Calculated properties

r2SCAN predicts that Ta3Ni (Pm-3n, no. 223) (constrained to the Ta3Pd lattice) has a mean NN distance of 2.659 Å and an average distance from the Ni site to its 12 nearest neighbors of 2.887 Å.

HSE06 predicts that Li4Sr4Bi3Sb (I4mm) (+1.5% uniaxial strain along [100], other dimensions held) has a mean NN distance of 3.081 Å, a minimum distance from Sb to its nearest neighbors of 2.905 Å and a longest center-to-vertex distance in the Sb coordination polyhedron of 2.905 Å.

PBEsol predicts that Sc2MnCdC (P4/mmm) (on the lattice of Sc2MnAuC) has a mean NN distance of 2.226 Å and an average distance from the Cd site to its 12 nearest neighbors of 3.011 Å.

HSE06 predicts that ordered Ag2Sn0.5Si0.5S3 (Cm, no. 8) (strained +3% in shear between [100] and [010]) has a mean NN distance of 2.328 Å and a minimum distance from S to its nearest neighbors of 2.087 Å.

HSE06 gives wurtzite gallium monophosphide (P63mc, no. 186) (strained +2.25% in shear between [1-100] and [11-20]) a mean NN distance of 2.354 Å, a minimum distance from P to its nearest neighbors of 2.354 Å and a longest center-to-vertex distance in the P coordination polyhedron of 2.372 Å.

r2SCAN gives Ga3BP2Sb2 (Cm, no. 8) (strained +1.5% in shear between [100] and [010]) a mean NN distance of 2.288 Å, a minimum distance from Ga to its nearest neighbors of 2.341 Å and a longest center-to-vertex distance in the Ga coordination polyhedron of 2.658 Å.

PBEsol predicts that ZrPd3Ge2Si2 (Pm, no. 6) (constrained to the ZrCo3Ge2Si2 lattice) has a mean NN distance of 2.405 Å and a mean first-shell distance at the Pd site of 2.461 Å.

r2SCAN predicts that AsAl3N2P2 (P3m1, no. 156) (constrained to the InAl3N2P2 lattice) has a mean NN distance of 2.116 Å and an average distance from the As site to its 4 nearest neighbors of 2.447 Å.